With r2SCAN+rVV10, we obtain for the thallium thorium chloride Tl2ThCl6 (space group P21/c, monoclinic) an electron mass (at 4° from c) of 3.6 m_e, an electron mass (along b) of 10 m_e and an electron mass (at 4° from the normal to the bc plane) of 12 m_e.

Calculations on the potassium titanium vanadium oxide K3TiV2O8 (space group C2/m, monoclinic) with r2SCAN+U yield an electron mass (along b) of 0.83 m_e, an electron mass (at 6° from the normal to the bc plane) of 1.9 m_e and an electron mass (at 6° from c) of 3.9 m_e.

Calculations on Ta2O5 (tantala) (space group C2, monoclinic) with r2SCAN yield an electron mass (at 8° from the normal to the ab plane) of 0.86 m_e, an electron mass (along b) of 1.0 m_e and an electron mass (at 8° from a) of 2.5 m_e.

Calculations on natroxalate (sodium oxalate) with r2SCAN yield an electron mass (normal to the ab plane) of 2.1 m_e, an electron mass (along a) of 2.8 m_e and an electron mass (along b) of 6.6 m_e.

With r2SCAN+rVV10, we obtain for the rubidium manganese neptunium sulfide Rb2MnNp3S8 (space group R3m, rhombohedral) an electron mass (in the ab plane) of 30 m_e.

With r2SCAN, we obtain for BaMnPoO6 (space group P312) an electron mass (in the ab plane) of 0.92 m_e and an electron mass (along c) of 2.5 m_e.

With r2SCAN+rVV10, we obtain for C5H4MnN2O5 (space group P21, monoclinic) an electron mass (at 14° from a) of 4.5 m_e, an electron mass (along b) of 8.3 m_e and an electron mass (at 14° from the normal to the ab plane) of 15 m_e.

Calculations on OsCl2F2 (space group Cmmm, orthorhombic) with r2SCAN+rVV10 yield an electron mass (along b) of 3.1 m_e, an electron mass (along a) of 4.8 m_e and an electron mass (along c) of 14 m_e.

With r2SCAN, we obtain for the silver gallium selenide AgGa5Se8 (space group C2, monoclinic) an electron mass (normal to the ab plane) of 0.15 m_e, an electron mass (along a) of 0.20 m_e and an electron mass (along b) of 0.22 m_e.

Calculations on the strontium tungsten nitride Sr3WN4 (space group Pmn21, orthorhombic) with r2SCAN yield an electron mass (along c) of 0.73 m_e, an electron mass (along a) of 1.1 m_e and an electron mass (along b) of 2.2 m_e.

With r2SCAN+U, we obtain for the bismuth scandium chromium oxide Bi2ScCrO6 (space group P21/c, monoclinic) an electron mass (along b) of 0.51 m_e, an electron mass (at 15° from the normal to the ab plane) of 0.54 m_e and an electron mass (at 15° from a) of 1.0 m_e.

With r2SCAN+U+rVV10, we obtain for In2VCl2F2 (space group C2/m, monoclinic) an electron mass (along b) of 0.26 m_e, an electron mass (at 4° from [10−1]) of 1.8 m_e and an electron mass (at 24° from [101]) of 6.1 m_e.

Calculations on KYb(NH2)4 (space group C2/c, monoclinic) with r2SCAN yield an electron mass (at 6° from c) of 12 m_e.

Calculations on the yttrium copper tin telluride YCuSnTe3 (space group Cmcm, orthorhombic) with r2SCAN+rVV10 yield an electron mass (along b) of 0.34 m_e, an electron mass (along a) of 0.40 m_e and an electron mass (along c) of 0.49 m_e.

Calculations on the iron palladium oxide FePd2O6 (space group P-31m, trigonal) with r2SCAN+rVV10 yield an electron mass (in the ab plane) of 1.4 m_e and an electron mass (along c) of 1.5 m_e.

With r2SCAN+rVV10, we obtain for the cesium rubidium molybdenum selenide CsRbMoSe4 (space group P21/m, monoclinic) an electron mass (along b) of 1.1 m_e, an electron mass (at 2° from the normal to the ab plane) of 5.0 m_e and an electron mass (at 2° from a) of 7.5 m_e.